Computed values

V2PdAuS4 (P312) by GGA-PBEsol → density of states N(E) averaged over approximately EF ± 0.4 eV 0.438 states/eV per atom
SnS (tin monosulfide) (Pmn2₁) by PET-OMat-S (machine-learned potential) (remark: doubtful: it includes the strain energy of another functional's geometry) → total-energy difference E − E_P4/nmm -95.45 meV per atom
CaIrGa₆ (P4/mmm) by r²SCAN+rVV10 → calculated band gap 0.00 eV
Co₂NiSi₂ (P3m1) by RPA@PBEsol (remark: doubtful: it includes the strain energy of another functional's geometry) → ΔEf 0.03 eV/atom
GeI₃ (R-3), at the lattice parameters of GeBr₃ by HSE06+D3 → calculated band gap 2.58 eV
Al₂InAs₃ (Cmc2₁), -1.5% strain applied along the [001] axis by MACE-MPA-0 (machine-learned potential) → volume 25.1 Å³/atom
Sr3B2O6 (R-3c) by MS1 → calculated minimum direct band gap 5.069 eV
SrCoSb (P6₃/mmc) by HSE (remark: doubtful: the run may have ended in a false, metastable or unconverged electronic or spin state) → density of states N(E) averaged over approximately EF ± 0.2 eV 0.726 states/eV per atom, Hill shear modulus 26.13 GPa, VRH-averaged elastic modulus E 69.10 GPa, elastic stiffness c11 122.1 GPa, elastic stiffness c12 79.42 GPa, elastic stiffness c13 33.98 GPa